Simulation summary

Q: What does optB88-vdW//rev-vdW-DF2 give for the reaction Si3H8* → SiH3SiH2SiH2* + H* on Ru/Si-terminated CsCl-type RuSi(110) precovered with 7.2 Cl per nm² (0.97 nm² cell) (remark: the same calculation in rev-vdW-DF2 missed its lab check on clean surfaces' barriers; the surface itself rearranges; the layer rearranges into a higher form than its reference, and a lower one may exist; the barrier may be too high, as the path starts above the reactants' lowest state; the saddle has no imaginary mode on a rigid slab; the saddle is mainly another motion than the bond's breaking)?
A: The reverse activation barrier from the separately adsorbed products is 0.10 eV.

Q: What does r2SCAN+rVV10//rev-vdW-DF2 give for HCHO(ads) → HCO(ads) + H(ads) on Mo(110) at an O precoverage of 10.7 nm⁻² (in-plane cell area 1.12 nm²) (remark: the same calculation in rev-vdW-DF2 missed its lab check on clean surfaces' barriers; the layer rearranges into a lower form than its reference; the layer has a lower arrangement that the search missed)?
A: The reverse activation barrier from the separately adsorbed products is 1.10 eV.

Q: What does rev-vdW-DF2 give for Si2H6(ads) → SiH3SiH2(ads) + H(ads) on Ru(10-15) at an O precoverage of 8.9 nm⁻² (in-plane cell area 1.35 nm²) (remark: this method missed its lab check on clean surfaces' barriers; the layer rearranges into a higher form than its reference, and a lower one may exist; an adsorbate has partly split; an adsorbed state may be short-lived; the search may have missed a lower arrangement of the layer; the barrier may be too low, as DFT didn't follow the whole path)?
A: The reverse activation barrier from the separately adsorbed products is 1.29 eV.